Compound, Case, Method, Remark, Result
COOH adsorbed on Mo(110) precovered with 1.7 (CH3)3CN per nm², 1.75 nm² cell, rev-vdW-DF2, -, total net Bader charge summed over the adsorbate atoms -0.98 e; work-function difference between the surface with and without the adsorbate 0.03 eV; highest harmonic vibrational frequency of the adsorbate 3542 cm⁻¹
Ru(acac)3* on Ru(10-15) with 10.6 B* per nm², "1.69 nm² cell, acac: acetylacetonate", rev-vdW-DF2, the surface itself rearranges; the program warned about an electronic state; the search may have missed a lower arrangement of the layer, total net Bader charge summed over the adsorbate atoms -0.38 e; work-function difference between the surface with and without the adsorbate -1.23 eV; highest harmonic vibrational frequency of the adsorbate 3109 cm⁻¹
OH adsorbed on Rh(211) precovered with 5.6 Cl per nm², 1.07 nm² cell, rev-vdW-DF2, -, total net Bader charge summed over the adsorbate atoms -0.38 e; work-function difference between the surface with and without the adsorbate 0.08 eV; highest harmonic vibrational frequency of the adsorbate 3525 cm⁻¹
SiF4 on Si-terminated Mo3Si(110) with 14.8 preadsorbed Si atoms per nm², A = 1.35 nm², rev-vdW-DF2, the layer has a lower arrangement that the search missed, total net Bader charge summed over the adsorbate atoms -0.06 e; work-function difference between the surface with and without the adsorbate -0.03 eV; highest harmonic vibrational frequency of the adsorbate 983 cm⁻¹
Ir(CO) on Ir(100), -, rev-vdW-DF2, -, total net Bader charge summed over the adsorbate atoms -0.02 e; adsorption-induced work function shift Δφ for a surface area of 1.19 nm² per adsorbate -0.01 eV; highest harmonic vibrational frequency of the adsorbate 1977 cm⁻¹